Q: What does HSE06-D3(BJ)//r2SCAN+rVV10 with a ωB97M-V cluster correction give for the reaction O-AlMe(OiPr)* + H2O2 → O-Al(OMe)(OiPr)* + H2O (oxidant's insertion; following O-H* + AlMe2(OiPr) → O-AlMe(OiPr)* + CH4; the grafted Al is bonded to one O and one OH of the surface) on low-cristobalite SiO2(101) carrying 4.9 single (Q³) SiOH groups per 100 Å² (1.63 nm² cell) (remark: not checked against measurements)?
A: The E_ads before reaction (negative = bound) is -0.81 eV, the reaction energy from separated reactants to separated products is -3.76 eV, the reaction energy from isolated reactants to adsorbed products (before desorption) is -4.28 eV and the gaseous product desorption energy is 0.52 eV.